According to rev-vdW-DF2, ZnCdSn$_2$As$_4$ (I-4) (remark: doubtful: the pseudopotential, basis or grid may have caused an error) has a highest zone-centre vibration of the computed cell of 214.5 cm⁻¹. At the PBEsol level, IrAgCs<sub>2</sub>Cl<sub>6</sub> (Fm-3m) shows an elastic constant C44 of 14.19 GPa, a Poisson's ratio (Hill average) of 0.334, a longitudinal speed of sound in a polycrystal of 3.292 km/s, a transverse speed of sound in a polycrystal of 1.645 km/s and an elastic Debye temperature of 186.9 K.